DFT results

| formula | functional | remark | lg(k_fwd/s⁻¹) at 200 °C | lg(k_fwd/s⁻¹) at 300 °C | lg(k_fwd/s⁻¹) at 400 °C | base-10 logarithm of the per-site reverse rate constant in s⁻¹ at 300 °C and unit coverages | log10 of the fraction of gas-phase collisions with the surface that lead to reaction at 300 °C |
|---|---|---|---|---|---|---|---|
| elementary step O2* → 2O* on the Ir(211) surface | harmonic transition-state theory on RPBE//rev-vdW-DF2 | it probably has a faster way to split | 13.0 | 13.1 | 13.1 | -9.5 | 0.0 |